Simulation summary

Within hybrid DFT (HSE06), trigonal O7Si2Tl6 in P-3 is found to have a calculated direct band gap of 2.18 eV, a calculated E_g (with SOC) of 2.06 eV and a calculated smallest same-k valence-to-conduction gap with SOC of 2.09 eV.
Within DFT (r2SCAN), trigonal ordered Hf1.5Zr0.5N in P-3m1 is found to have a B_0 of 179 GPa.
Within DFT (r2SCAN), Sc3Ag2Al4 in C2/m is found to have a spectral reflectance R(λ) at 450 nm of 39 %, a spectral reflectance R(λ) at 550 nm of 48 %, a spectral reflectance R(λ) at 633 nm of 53 % and a spectral reflectance R(λ) at 650 nm of 54 %.
Within r²SCAN+rVV10, orthorhombic Br4GeLiNa in Imma is found to have an electron effective mass m_e* along the b direction of 0.29 mₑ, an electron effective mass along a of 0.92 mₑ and an electron effective mass along c of 1.3 mₑ.
Within r²SCAN+SOC, K3SbBr6 in P21/c is found to have a SOC-induced valence-band spin splitting of 0.00 meV, a VB spin-splitting coefficient α of 0.00 eV Å, a spin-orbit-induced spin splitting in the conduction band of 0.00 meV and a k-linear conduction-band spin-splitting coefficient of 0.00 eV Å.
zeta-O5V2 in C2/m was studied in DFT (r2SCAN), where its conduction-band density-of-states effective mass equals 4.2 mₑ, its conduction-band effective DOS at room temperature equals 2.1e+20 per cm³, its splitting between the lowest and second-lowest conduction bands equals 0.27 eV, its hole effective mass m_h* equals 6.9 mₑ, its m_dh* equals 9.7 mₑ and its VB effective density of states at room temperature equals 7.5e+20 per cm³.
Within r²SCAN+U, rhombohedral Co2InO6Sn in R3 is found to have a mean atomic volume of 10.9 Å³ per atom.
Within DFT (r2SCAN), tetragonal Al4Ca2NiSi2 in I4/mmm is found to have a stiffness matrix element C11 of 164 GPa, a stiffness matrix element C12 of 37.7 GPa, a stiffness matrix element C13 of 37.3 GPa, a stiffness matrix element C33 of 134 GPa, a stiffness matrix element C44 of 51.0 GPa and a stiffness matrix element C66 of 53.4 GPa.